First-principles data

aqueous conversion of [Hg(C6H5N3)(H2O)5]²⁺ (distorted octahedral, singlet, ligand bound by 1 ring N, protonated at ring N) to [Hg(C6H5N3)(H2O)3]²⁺ (seesaw, singlet, ligand bound by 1 ring N, protonated at ring N), balanced by liquid water; ligand, in any protonation state: benzotriazole
functional: LC-ωPBE-D3(BJ)/SMD//B3LYP-D4 with no outer waters
remark: not checked against measurements
ΔG° at 25 °C: -11.6 kJ mol⁻¹